First-principles data

| Crystal | Symmetry | Method | Electron effective mass m* [m₀] |
|---|---|---|---|
| monoclinic Cd$_{3}$ZnBa$_{4}$O$_{4}$Se$_{4}$ | Pm, No. 6 | r2SCAN meta-GGA | 0.35 |
| Sb4SeS3I4 | Pm | GGA-PBEsol | 0.40 |
| rhombohedral BeK$_{4}$PAs | R3m, No. 160 | DFT-LDA | 0.26 |
| trigonal ordered In$_{0.5}$Ga$_{0.5}$S | P$\bar{3}$m1, No. 164 | PBE+D3(BJ) | 0.17 |
| rhombohedral ordered AlP$_{0.5}$As$_{0.5}$ | R3m, No. 160 | PBE+D3(BJ) | 0.32 |
| triclinic InAl$_{3}$P$_{2}$O$_{10}$ | P1, No. 1 | r2SCAN meta-GGA | 1.85 |
| orthorhombic Zn$_{3}$CdSe$_{2}$Te$_{2}$ | Cmm2, No. 35 | GGA-PBE | 0.07 |
| orthorhombic ZnSn$_{3}$O$_{4}$ | Amm2, No. 38 | PBE+D3 | 0.40 |